interstitial-type O defect near the interface of a monoclinic ZrO$_2$(001) layer on non-crystalline SiO$_2$ (3.6 Å into the monoclinic ZrO2 from interface 1, bonded to 1 O + 3 Zr at charge +2, bonded to 3 Zr at charge -2) was studied in r²SCAN (remark: one site in one model; includes a wider rearrangement of the stack; the defect moves or rebonds away from this site; its depth differs with its charge; the same calculation in HSE06 missed its lab check), where its transition level above valence band of monoclinic ZrO2 (0/-2) equals 0.97 eV.